Simulation summary

r2SCAN with HSE06 band edges predicts that substitutional La on the Ca site (La_Ca) in monoclinic CaTe2O5 (P21/c) has a photoluminescence linewidth at room temperature for recombination of a valence-band hole with the defect in charge state 0 of 0.79 eV. r²SCAN gives a (110)-oriented surface of monoclinic ZnSiO3 pyroxene (top layer O, then Zn, from the bulk band edges) a CBM depth below vacuum of 4.10 eV. r2SCAN+rVV10 predicts that a (001)-oriented surface of tetragonal MgCdGe2As4 (I-4) (top layer a half-occupied layer of CdGe, then 2 As, from the bulk band edges) has a CBM depth below vacuum of 4.27 eV. r²SCAN gives the (001) surface of BaYF5 (C2/c) (ending in F over F and BaYF) an outward displacement of the outermost F atoms relative to the slab centre of -0.20 Å.